First-principles data

| formula | space group | system | method | minimum of the magnetic-ion character at the VBM and at the CBM (DMFT, 0 if gapless or if the gap is set by a wide band) [%] |
|---|---|---|---|---|
| monoclinic As2CoCrTi2 | P2_1/m, no. 11 | double counting: fixed, bands: pbesol, kelvin: 600 | PBEsol+DMFT at 600 K with a fixed double counting | 0.00 |